{"compound": "ThCr2Si2-type BaRh2As2", "system": "-1% uniaxial strain along [001]", "method": "MS2", "average DOS within approximately ±0.2 eV of the Fermi level [states/eV per atom]": 0.606}
{"compound": "PdTa2O6", "space_group": "Cmmm", "method": "r²SCAN", "R at 589 nm [%]": 14.06, "index of refraction n for 589 nm light": 2.074, "extinction coefficient at 589 nm": 0.452, "index of refraction n for 193 nm light": 1.722, "extinction coefficient at 193 nm": 1.193}